learned potential, on a structure that it relaxed and DFT didn't run on Ba₃GaSb₃ (Cmce), (001)-oriented surface finished: machine-learning force field (MLFF) adsorption energy ΔE_ads of S at a geometry relaxed only with the MLFF = -1.16 eV